{"compound": "CaNi3Al2", "space_group": "P6/mmm, no. 191", "system": "neutral V_{Ca}, 36-atom host supercell", "method": "HSE06", "density of states within about 0.4 eV of the Fermi level [states/eV per atom]": 0.295}
{"compound": "TiNbZnSn", "space_group": "Pmmm, no. 47", "system": "Pb_{Sn}, 1 of 8 replaced", "method": "r²SCAN", "density of states within about 0.4 eV of the Fermi level [states/eV per atom]": 0.480}
{"compound": "Ag3As2O8", "space_group": "P-1", "system": "neutral Ag vacancy (4-fold site), 26-atom cell", "method": "r2SCAN+SOC", "density of states within about 0.4 eV of the Fermi level [states/eV per atom]": 0.266}
{"compound": "phi-AgIn2", "space_group": "I4/mcm", "system": "Zr substituting for In, 1 in 16", "method": "MS0", "density of states within about 0.4 eV of the Fermi level [states/eV per atom]": 0.419}